Computed values

Within DFT-HSE06, Y2Sc2AlN5 in R3m (+2% uniaxial strain along [1-100]) is found to have a cell volume per atom of 12.1 A^3/atom.

Within DFT-r2SCAN, GaB₂NP₂ in P3m1 (constrained to the GaB₂NAs₂ lattice) is found to have a calculated E_g (direct) of 0.858 eV.

Within DFT-r2SCAN, CsRbLiGaH6 in P3m1 is found to have a m_h* (harmonic average over directions) of 0.896 m₀.

Within DFT (LDA), Sm₂ZnAl in P4/mmm is found to have a calculated energy gap of 0.00 eV.

Within Stillinger-Weber (force field), Cd₅S₂Te₃ in I4̄m2 is found to have a wavenumber of the lowest-lying optical phonon at the Brillouin zone centre (negative if imaginary) of 46.08 cm⁻¹.

CoNi₃Ga₄Ge₄ in I4̄2m was studied in DFT-r2SCAN, where its wavenumber of the lowest-lying optical phonon at the Brillouin zone centre (negative if imaginary) equals 102.3 cm⁻¹.

Ta₂V₂CN in Pm was studied in PET-OMAD-S (machine-learned potential), where its B_0 equals 237 GPa.

Ca₂BiSb₂ in Immm ((100) plane strained biaxially by +2.4%) was studied in DFT-PBEsol, where its density of states within about 0.2 eV of the Fermi energy equals 0.432 states/eV per atom, its E_strain equals 6.016 meV atom⁻¹ and its average of the two in-plane principal stresses (tension taken as positive) equals 1.321 GPa.

Within DFT-PBEsol, Sr₃SeTe₂ in P3̄m1 is found to have an ε(0) of 11.8.

YC in Cmcm was studied in DFT-HSE06, where its cell volume per atom equals 16.0 A^3/atom.

Within r2SCAN+D3(BJ)+SOC, HfV₂CN₂ in I4mm is found to have a cell volume per atom of 9.9 A^3/atom.

Within vdW-DF2, BiBr₃ in C2/m is found to have a wavenumber of the lowest-lying optical phonon at the Brillouin zone centre (negative if imaginary) of 30.98 cm⁻¹.